r2SCAN+rVV10 gives trigonal K2GeF6 a calculated Eg (direct) of 7.33 eV.